DFT results

Q: What does DFT (r2SCAN) give for barium arsenate in #166?
A: The bulk modulus is 78 GPa.